## NbCo₄Ti₅ in No. 123
MS-PBEl results
electronic density of states near the Fermi level (within about 0.2 eV): 0.686 states/eV per atom
degree of spin polarisation around EF: 28.88 %
maximum local spin moment: 1.296 μ_B